- 4H-SiC (space group P63mc), Sb migration by the interstitial mechanism, path: the lowest for long-range travel within one plane, charge +3: DFT (r2SCAN) (remark: a rival form or path lies close; not checked against measurements) lowest eigenvalue of the saddle-point elastic dipole tensor relative to the orientation-averaged ground state (positive for lattice expansion) -2.9 eV, middle principal value of the elastic dipole difference between the transition state and the orientational average of the ground state, positive for expansion -2.5 eV, largest eigenvalue of ΔPij = Pij(saddle) − ⟨Pij(ground state)⟩ averaged over orientations (positive for lattice expansion) 14.2 eV
- wurtzite GaN (space group P6₃mc), Beᵢ migration, path: the lowest for long-range travel within one plane, charge +2: DFT (PBEsol) (remark: a rival form or path lies close; not checked against measurements) lowest eigenvalue of the saddle-point elastic dipole tensor relative to the orientation-averaged ground state (positive for lattice expansion) -1.3 eV, middle principal value of the elastic dipole difference between the transition state and the orientational average of the ground state, positive for expansion -1.1 eV, largest eigenvalue of ΔPij = Pij(saddle) − ⟨Pij(ground state)⟩ averaged over orientations (positive for lattice expansion) 0.9 eV
- monoclinic HfO2 (space group P21/c), Mg migration by the interstitial mechanism, path: the lowest for long-range travel within one plane, charge +2: hybrid DFT (HSE06) (remark: a rival form or path lies close; not checked against measurements) lowest eigenvalue of the saddle-point elastic dipole tensor relative to the orientation-averaged ground state (positive for lattice expansion) 7.9 eV, middle principal value of the elastic dipole difference between the transition state and the orientational average of the ground state, positive for expansion 16.2 eV, largest eigenvalue of ΔPij = Pij(saddle) − ⟨Pij(ground state)⟩ averaged over orientations (positive for lattice expansion) 21.2 eV
- baddeleyite (ZrO₂), Wᵢ migration, path: the lowest for long-range travel along one line, charge +2: DFT (PBEsol) (remark: a rival form or path lies close; not checked against measurements) lowest eigenvalue of the saddle-point elastic dipole tensor relative to the orientation-averaged ground state (positive for lattice expansion) 0.2 eV, middle principal value of the elastic dipole difference between the transition state and the orientational average of the ground state, positive for expansion 11.1 eV, largest eigenvalue of ΔPij = Pij(saddle) − ⟨Pij(ground state)⟩ averaged over orientations (positive for lattice expansion) 14.3 eV